Calculated properties

gas-phase electron-impact dissociative ionization e + GeH2(NH2)2 → GeH2(NH2)⁺ + NH2 + 2e by B2GP-PLYP-D3(BJ)//ωB97X-D3(BJ) (remark: not checked against measurements) -> thermodynamic threshold energy at 0 K 10.36 eV
non-crystalline InGaZnO4, Zn atom (bonded to 5 O at 1.97 to 2.17 Å), pristine, quenched model 8 by HSE06 on r2SCAN geometries (remark: such values missed their lab check; a learned potential made the glass) -> C_Q(⁶⁷Zn) -15.2 MHz
gas-phase dissociation TaEtCl → TaCl + C2H5 by CCSD(T)//ωB97X-D3(BJ) (remark: not checked against measurements; a ground state's spin is unsure; spin-contaminated) -> energy required to break the bond at T = 0 K 3.14 eV
elemental rhodium in No. 225, unsupported 1.76-nm-thick nanosheet with (111) faces, made, slab of 8 atomic layers, ordered O adlayer (8 atoms/nm²) on the top surface, 300 K, transport along [10-1] by RPBE on rescaled r2SCAN geometries (remark: not checked against measurements; functionals differ widely on its moments; for the clean film: the relaxation wasn't fully converged) -> ballistic conductance ratio G/G_clean (same crystallographic direction) 0.856
4-layer stack of H-MoTe2 in AbA BcB CbC AcA stacking, stacking order: bottom → top, anions: uppercase by rev-vdW-DF2 (remark: not checked against measurements) -> E_VBM − E_vac (top side) -4.940 eV, CB edge position vs. top vacuum level -4.121 eV
(2×1) Si0.5Ge0.5(100) with one hydrogen atom chemisorbed on each atom of the surface dimers, etch step (*Ge)(*Si)Si(OH)2 + H2O(g) → (*Ge)Si(OH)3 + *SiH (H2O breaking the Si-Si back bond; once the site has reacted with 1 H2O), at the Si that starts bonded to O at 1.64, O at 1.65, Si at 2.36 and Ge at 2.41 Å, whose 2.36 Å bond breaks, 1.22 nm² cell by HSE06-D3(BJ)//r2SCAN+rVV10 with a ωB97M-V cluster correction (remark: not checked against measurements; one random arrangement of the alloy) -> reactant adsorption energy (negative if bound) -0.44 eV, ΔE_rxn from isolated reactants to product -1.02 eV
the gas-phase ion-pair formation e⁻ + CrO2F2 → CrOF2⁺ + O⁻ + e⁻ by r2SCAN-D4//ωB97X-D3(BJ) (remark: not checked against measurements; the double hybrid and the other functionals disagree) -> thermodynamic threshold energy at 0 K 14.03 eV
wurtzite zinc monoxide in No. 186, V(Zn)-Cu(Zn) pair, charge +1, spin 2, about C1 symmetry, nucleus: Cu with 4 O at 1.82 to 1.94 Å, part of the defect and with the most spin by PBEsol on HSE06 geometries (remark: transition-metal guests' couplings missed their lab check; the ground state is unsure; sensitive to the k-mesh; much of the isotropic part may be the PAW potential's error; the orbital term is left out, and may be large) -> A_iso(⁶³Cu) -72.6 MHz
SiClF adsorbed on Si-terminated hexagonal MoSi2(10-11) by rev-vdW-DF2 (remark: this method missed its lab check; some starts fell apart, so it may be short-lived) -> formation energy w.r.t. HF(g) + SiH4(g) + HCl(g) + H2(g) -2.92 eV
wurtzite AlN(0001) capacitor with short-circuited Ni(110) electrodes, film thickness 8 cation planes, face-centered cubic nickel strained in-plane to match the film, atomically sharp interfaces, single-domain state by r2SCAN+rVV10 (remark: not checked against measurements) -> min. principal electrode strain for lattice matching to the film (tensile > 0) -3.7 %, upper principal value of the electrode's lattice-mismatch strain when fitted to the film (positive if stretched) 1.7 %
the gas-phase reaction CH3C(CH3)C(CH3)CH3 → CH3C(CH3)CCH3 + CH3 by ωB97M-V//PBE0-D3(BJ) in PySCF (remark: not checked against measurements) -> molar reaction enthalpy at 298 K 405.5 kJ mol⁻¹
Sn(NEtMe)4 adsorbed on hydroxylated α-Al2O3(0001), with 15.3 bridging OH per nm², molecular adsorbate, areal density 0.73 nm⁻² by ωB97M-V//r2SCAN+rVV10 (remark: not checked against measurements) -> binding energy to the surface (negative if bound) -1.20 eV
monoclinic (P21/c) HfO2 with Ge on 18.8% of the cation sites, stress-free, one quasi-random Hf26Ge6O64 cell by HSE06 on r2SCAN+rVV10 geometries (remark: not checked against measurements; the monoclinic phase is strongly distorted) -> theoretical band gap E_g (counting any defect levels) 5.3 eV
a-HfO2 slab with 6.7 surface OH per nm², reaction OH* + Hthd → thd* + H2O (Hthd = 2,2,6,6-tetramethyl-3,5-heptanedione (enol)), cell footprint 2.39 nm², gas pressure set to 10 Pa by transition-state theory on HSE06-D3(BJ)//r2SCAN+rVV10 (remark: r2SCAN+rVV10 missed its lab check on sticking probabilities; no saddle was found; one patch of a glass that a learned potential made; with estimated vibrations) -> decadic logarithm of the reaction probability per incident molecule at 250 °C 0.0
m-Hf0.5Zr0.5O2 (110) slab in vacuum (P21/c, 8 cation layers), alternating Hf/Zr planes, under +1.5% in-plane biaxial strain, no adsorbates by r2SCAN+rVV10 (remark: not checked against measurements) -> E_surf (mean of both faces, relative to the equally strained crystal) 1.7 J/m^2, energy relative to the unstrained bulk monoclinic (P21/c) phase 552.4 meV per cation, bulk energy change from the unstrained monoclinic (P21/c) phase to the parent crystal at the slab's strain 17.0 meV per cation, magnitude of the vacuum potential step across the slab 0.03 eV
gaseous Al(EtCp)(CH3)2, p = 10 Pa, p(N2) = 100 Pa by unimolecular rate theory on CCSD(T)//PBE0-D3(BJ) (remark: the same calculation in ωB97M-V missed its lab check on main-group rates) -> common logarithm of the upper bound to the total one-step unimolecular thermal decomposition rate in s⁻¹ at 100 °C -10.8, common logarithm of the upper bound to the total one-step unimolecular thermal decomposition rate in s⁻¹ at 200 °C -5.7, common logarithm of the upper bound to the total one-step unimolecular thermal decomposition rate in s⁻¹ at 300 °C -2.3, common logarithm of the upper bound to the total one-step unimolecular thermal decomposition rate in s⁻¹ at 400 °C 0.1, temperature for an upper-limit total one-step unimolecular decomposition rate of 0.01 s⁻¹ 310 °C